Calculated properties

formula; case; method; remark; energy of the substituent replacing an adatom relative to layer 5 (negative if favourable) [eV]; E_seg from atomic layer 5 to a surface-layer site carrying an adatom (negative if favourable) [eV]; E_seg (atomic layer 5 → threefold site in layer 1, negative = favorable) [eV]; segregation energy E_seg in the third atomic layer relative to the fifth (negative if favourable) [eV]
InN(0001)-(2×2)-In_ad, clean surface; neutral Y atom on In's site, cell cross-section 1.30 nm² parallel to the surface; HSE06-D3(BJ)//r2SCAN+rVV10; "r2SCAN+rVV10 missed its lab check; its electronic state is in doubt"; 3.34; 0.14; -0.17; -0.06